Y$_{3}$ZrO in Pm$\bar{3}$m, (221) surface | r2SCAN | surface energy: 1.21 J/m²